Task: estimate the PBE0-D3(BJ)//ωB97X-D3(BJ) result for the electron-induced loss of a singly charged fluorine cation from gas-phase SiF(NH2)3 leaving neutral Si(NH2)3 and 2 free electrons (remark: not checked against measurements).
Answer: thermochemical threshold Eth(0 K) 24.20 eV

Task: estimate the LAK on r²SCAN geometries result for an O atom (bonded to 4 Zn; to 1 Ga and 3 Zn without the defect; 2.36 Å from the defect) at an O vacancy holding one H (charge -1; as H on metal; the missing O was bonded to 1 Ga and 3 Zn; nearest metals Zn at 1.5 Å, Zn at 1.6 Å, Zn at 1.8 Å, Zn at 2.0 Å and Zn at 3.3 Å) in gallium zinc oxide (amorphous, 1 Ga per 2 Zn) (remark: such values missed their lab check; a learned potential made the glass; metals trap two of the electrons, and in HSE06 such forms are almost never as stable as charge +1).
Answer: C_Q(¹⁷O) -1.57 MHz

Task: estimate the r²SCAN+rVV10 result for Cl on S's site beside a vacancy of S across the layer in free-standing monolayer 2H-MoS2 (remark: such values missed their lab check).
Answer: (+/0) charge transition level above the VBM 0.58 eV, (+/0) charge transition level below the CBM 1.19 eV, Fermi-level position of the +1/0 charge-state transition, with the vacuum level as zero -5.58 eV, (0/−) charge transition level above the VBM 1.63 eV, (0/−) charge transition level below the CBM 0.14 eV and Fermi-level position of the 0/-1 charge-state transition, with the vacuum level as zero -4.53 eV

Q: What does binary-encounter-Bethe (BEB) theory on Hartree-Fock orbitals with an ωB97M-V threshold give for gaseous CF2=CH (name: 2,2-difluorovinyl radical) (remark: not checked against measurements)?
A: The electron-impact total ionization cross section (TICS) at 12 eV is 0.0752 Å², the electron-impact total ionization cross section (TICS) at 15 eV is 0.399 Å², the electron-impact total ionization cross section (TICS) at 20 eV is 0.995 Å², the electron-impact total ionization cross section (TICS) at 30 eV is 2.56 Å², the electron-impact total ionization cross section (TICS) at 50 eV is 4.34 Å² and the electron-impact total ionization cross section (TICS) at 70 eV is 5.05 Å².

Q: What does r2SCAN give for a Ga atom (bonded to 4 O; 3.64 Å from the defect) at an O vacancy holding two H (charge +2; as one H on metal and a hydroxyl; the missing O was bonded to 2 In and 2 Zn; nearest metals In at 1.9 Å, In at 2.1 Å, Zn at 2.4 Å, Zn at 3.1 Å and Ga at 3.6 Å) in low-density a-InGaZnO4 model with ρ = 5.53 g·cm⁻³ (remark: not checked against measurements; a learned potential made the glass; without the cell's charged background, about 0.2 eV higher per unit of positive charge; with the core hole its sign may differ)?
A: The initial-state gallium 1s core-electron binding energy minus its mean value in the film without defects is -0.13 eV and the initial-state Ga 1s core-level binding energy shift relative to the same atom in the defect-free structure is 0.08 eV.

Task: estimate the PBEsol result for a single Ru adatom on Si(111), with one Cl on each top Si atom (remark: the same calculation in r2SCAN+rVV10 missed its lab check on barriers; the adatom is metastable, as it's lower once it enters or rearranges the surface; it may sink or react before it hops; it lies within the top layers, so is no ordinary adatom).
Answer: lowest hopping diffusion barrier 1.206 eV

Q: What does optB86b-vdW give for a bilayer of WSSe (Se-W-S from the bottom) on WSSe (S-W-Se from the bottom) in AbA AbA stacking (sites lettered from the bottom, anions in capitals) (remark: not checked against measurements; sensitive to the choice of valence shells)?
A: The energy difference ΔE with respect to the AbA BcB stacking order is 63.75 meV per unit cell and the vertical distance between the nearest atomic planes of adjacent layers is 3.809 Å.

Q: What does r²SCAN with HSE06 band edges give for Sc on Ta's site in B-Ta2O5 (C2/c) (with the pure elements as reservoirs) (remark: not checked against measurements)?
A: The formation energy for EF in the middle of the band gap is 1.00 eV and the favored charge state for the Fermi level at the gap center is -2 e.

Task: estimate the ωB97M-V//ωB97X-D3(BJ) result for the gas-phase oxidative addition Rh(acac)(CO) + H2O → RhH(acac)(OH)(CO) (acac: acetylacetonate).
Answer: κ_Eckart (highest TS, 100 °C) 2, κ_Eckart (highest TS, 200 °C) 1.5, κ_Eckart (highest TS, 300 °C) 1.4 and κ_Eckart (highest TS, 400 °C) 1.3

Q: What does optB88-vdW//rev-vdW-DF2 give for IrF adsorbed on the Ir(211) surface precovered with 11.0 × 10^14 O atoms/cm² (periodic surface cell of 1.09 square nanometres) (remark: the same calculation in rev-vdW-DF2 missed its lab check on clean surfaces; the layer rearranges into a higher form than its reference, and a lower one may exist; the search may have missed a lower arrangement of the layer)?
A: The formation energy w.r.t. Ir(s) + HF(g) + H2(g) is 1.54 eV and the adsorption energy penalty vs. the clean surface (positive = weaker binding) is 1.85 eV.

Task: estimate the harmonic transition-state theory on optB88-vdW//rev-vdW-DF2 result for loss of one Br atom from adsorbed TaBr5 to the surface, forming TaBr4* and Br*, on Si-terminated TaSi2(10-12) (remark: the same calculation in rev-vdW-DF2 missed its lab check on barriers).
Answer: 200 °C forward rate constant, log10(k/s⁻¹) 11.1, 300 °C forward rate constant, log10(k/s⁻¹) 11.4, 400 °C forward rate constant, log10(k/s⁻¹) 11.5, 300 °C reverse rate constant per site at unit coverages, log10(k/s⁻¹) 3.8 and base-10 logarithm of the reactive sticking coefficient at 300 °C 0.0

Q: What does r²SCAN+rVV10 give for an inhibitor layer of 1,3-diisopropylimidazol-2-ylidene (bound by IiPr → IiPr*) on Cu(111) (clean surface) (1.48 nm² supercell, coverage of 0.7 molecules/nm²)?
A: The E_vac − EF is 3.52 eV.

Q: What does PBE0-D3(BJ)//ωB97X-D3(BJ) give for gaseous Si(OMe)2 (name: dimethoxosilicon) (remark: not checked against measurements)?
A: The vertical ionisation energy (VIE) is 9.05 eV and the first adiabatic ionization energy is 8.42 eV.

Q: What does G0W0@r²SCAN + r²SCAN relaxation energies give for Mn on Zr's site in ZrO2 (P42/nmc) (remark: less sure for a partly filled d or f shell; a charge may not be stable; the host's gap may be too narrow; a doubtful quasiparticle; not converged with the cell's size; not checked against measurements)?
A: The (3+/2+) charge transition level above the VBM is 0.69 eV.

Q: What does harmonic transition-state theory on r²SCAN+rVV10//rev-vdW-DF2 give for the reaction SiHN(C(CH3)(NCH3))(CH3)* → SiN(C(CH3)(NCH3))(CH3)* + H* on Ni/Si-terminated NiSi(111) (remark: the same calculation in rev-vdW-DF2 missed its lab check on barriers; the surface itself rearranges)?
A: The 300 °C reverse rate constant per site at unit coverages, log10(k/s⁻¹) is 4.3.

Q: What does r²SCAN on HSE06 geometries give for Mg on In's site in bixbyite In2O3 (Ia-3) (charge +1, spin 1, on the In site with 6 O at a mean 2.19 Å, about C1 symmetry, nucleus: In with 5 O at 2.08 to 2.20 Å, 2.53 Å from the atom with the most spin) (remark: a lower, rearranged state exists)?
A: The ¹¹⁵In nuclear quadrupole coupling constant is -124 MHz and the N↑ − N↓ in the atom's Voronoi cell is -0.006 electrons.

Task: estimate the ωB97M-V//r²SCAN+rVV10 result for atomic N adsorbed on Ge(100)-(2×1), with one H on each dimer atom (coverage 0.78 per nm², reacted: NH (with H from the surface, on Ge)) (remark: not checked against measurements; other products may be lower).
Answer: E_ads for reactive adsorption from the gas phase (negative if exothermic) -3.82 eV

Q: What does ωB97X-D3(BJ) give for gaseous SeMe⁻ (singlet, anion of: methylselenium)?
A: The zero point energy (ZPE) is 0.982 eV, the min. harmonic vib. freq. is 612 cm⁻¹ and the highest normal-mode frequency (harmonic) is 3092 cm⁻¹.

Task: estimate the RPBE//rev-vdW-DF2 result for the decomposition of adsorbed SiBrI3 to adsorbed SiI3 and adsorbed Br on silicon-terminated TiSi(210) (indexed with b < c < a) (remark: it probably has a faster way to split; no saddle was found on the path).
Answer: barrier along the proposed path, relative to the gas-phase reactant -0.63 eV

Q: What does HSE06 give for Mg/Ti co-substituted wurtzite GaN with cation-site fractions of 12.5% Mg and 12.5% Ti (unstressed, disorder represented by a single Ga36Mg6Ti6N48 quasirandom cell) (remark: not checked against measurements)?
A: The a is 3.224 Å and the c-axis length is 5.175 Å.

Q: What does harmonic transition-state theory on r²SCAN+rVV10//rev-vdW-DF2 give for CCHO(ads) → CCO(ads) + H(ads) on the Mo(321) surface (remark: the same calculation in rev-vdW-DF2 missed its lab check on barriers)?
A: The 200 °C forward rate constant, log10(k/s⁻¹) is 5.7, the 300 °C forward rate constant, log10(k/s⁻¹) is 7.0, the 400 °C forward rate constant, log10(k/s⁻¹) is 8.0 and the 300 °C reverse rate constant per site at unit coverages, log10(k/s⁻¹) is 4.5.

Q: What does r2SCAN give for H interstitial in 2:2:1 (In:Ga:Zn) amorphous In-Ga-Zn oxide (realization no. 5 of the 168-atom cell) (remark: a learned potential made the glass; not checked against measurements; the RPA puts such levels lower in energy)?
A: The (+1/-1) transition level below the conduction band minimum (most stable site for each charge state, hydride only for charge -1) is -0.98 eV.

Q: What does rev-vdW-DF2//r²SCAN+rVV10 give for the reaction HCl(g) → HCl(surface, split or whole) on AlN(10-10), with one OH on each top Al and one H on each top N, after adsorbing 4.3 HCl per nm² (0.93 nm² cell) (remark: not checked against measurements; a rebuilt layer, which a real surface needn't reach; the starting surface has a lower form)?
A: The ΔEr averaged over coverage from 0 to this value is -1.08 eV and the average reaction energy from 2.2 per nm² to this coverage is -1.12 eV.

Task: estimate the B2GP-PLYP-D3(BJ)//ωB97X-D3(BJ) result for the gas-phase dissociative electron attachment e⁻ + AlMeI2 → AlMeI⁻ + I (remark: not checked against measurements).
Answer: thermochemical threshold Eth(0 K) 1.83 eV